Simulation summary

With HSE06, we obtain for triclinic CoO6Pb2Po (P-1, No. 2) a calculated electronic band gap of 1.2 eV.
With r2SCAN, we obtain for tetragonal CuMn3Ti4 (P4/mmm, No. 123) a number of 3d electrons per titanium atom in filled states of 3.0, a centre of gravity of the occupied Ti 3d states with respect to the Fermi energy of -1.81 eV, a number of 3d electrons per manganese atom in filled states of 6.0, a centre of gravity of the occupied Mn 3d states with respect to the Fermi energy of -1.76 eV, a number of 3d electrons per copper atom in filled states of 9.6 and a centre of gravity of the occupied Cu 3d states with respect to the Fermi energy of -3.60 eV.